* SrLa5In4 (P4/mmm), (110) surface, 5.5 Å film: optPBE-vdW (remark: doubtful: it includes the strain energy of another functional's geometry) surface energy 0.74 J/m²
* HfO4V (C2/m), (100) surface plane, 6.0 Å film: TASK net spin moment 0.17 Bohr magnetons per atom
* MgRhRuSi (F-43m), (110) surface plane, 8.4 Å film: r2SCAN+SOC (remark: doubtful: it includes the strain energy of another functional's geometry) surface energy 1.93 J/m²
* NbNi4 (Imma): r2SCAN+rVV10 V/N 11.7 A^3/atom
* HfS3 (P21/m): HISS calculated largest energy gap near the Fermi level 2.372 eV, calculated energy gap between occupied and unoccupied states 2.372 eV; vs experimental value: optical gap = 1.95 eV (ZrSe3 type, diffuse reflectance spectroscopy)
* Bi2ClO4Yb (P4/mmm), neutral O vacancy (VO), 32-atom cell: r2SCAN average outward breathing displacement of the defect's nearest neighbours 0.183 Å, max. displacement of host atoms 0.237 Å
* Fe4Pt5 (I4/mmm): HISS (remark: doubtful: the cells may be in different spin or electronic states, so their differences needn't come from the stated change) net spin moment 1.79 Bohr magnetons per atom
* BiSbSeTe2 (Cm), sheet, 2 layers: LDA (remark: doubtful) E_vac − E_CBM 5.37 eV
* Cd2HgS4Zn (P1), neutral Hg vacancy (VHg), 32-atom cell: r2SCAN (remark: doubtful: the moment doesn't fit the electron count, so bands are partly filled on this k-mesh) total magnetization of the cell 1.491 μB, maximum local spin moment 0.198 μB
* As3Fe2Ti4, (010) film, about 11 Å thick ({10-10} on the underlying hexagonal axes), with Nb for the outermost Ti: HSE06 vacuum work function 4.00 eV
* NiSe4Y5 (I4/m), (001) surface plane, 11.4 Å film: r2SCAN surface energy 0.68 J/m²
* AsClSe (C2/m): PBEsol+D3 bulk modulus K 32 GPa